Computed values

pair of neutral Si and Hf atoms in vacuum, spin-polarized (unrestricted), lowest state found by scalar-relativistic r²SCAN => 2M_S at R = 0.25 Å 2, 2M_S at R = 0.3 Å 2, 2M_S at R = 0.35 Å 2, 2M_S at R = 0.4 Å 2, 2M_S at R = 0.45 Å 2, 2M_S at R = 0.5 Å 4
an isolated pair of neutral Mn and Rb atoms, lowest electronic state found, spin-unrestricted by scalar-relativistic CCSD(T) (remark: unlike r2SCAN's) => 2M_S at R = 0.35 Å 2, 2M_S at R = 1.4 Å 2, 2M_S at R = 2.6 Å 6, 2M_S at R = 2.8 Å 6, 2M_S at R = 3 Å 6
pair of neutral Mg and Hf atoms in vacuum, spin-polarized (unrestricted), lowest state found by scalar-relativistic r²SCAN => 2M_S at R = 0.25 Å 2, 2M_S at R = 0.3 Å 2, 2M_S at R = 0.35 Å 2, 2M_S at R = 0.4 Å 2, 2M_S at R = 0.45 Å 2, 2M_S at R = 0.5 Å 2
pair of neutral Ar and Ba atoms in vacuum, spin-polarized (unrestricted), lowest state found by scalar-relativistic r²SCAN => 2M_S at R = 2.6 Å 0.00, 2M_S at R = 2.8 Å 0.00, 2M_S at R = 3 Å 0.00, 2M_S at R = 3.25 Å 0.00, 2M_S at R = 3.5 Å 0.00, 2M_S at R = 3.75 Å 0.00